Computed values

With r²SCAN, we obtain for beta-yttrium disilicate a crystal density of 4.01 g/cm³, a signed distance to the hull of all other phases (positive above) of -23 meV per atom and an E_coh of 6.91 eV atom⁻¹. As measured, it has a density of 4.05 g/cm³ (keiviite, monoclinic, thortveitite group).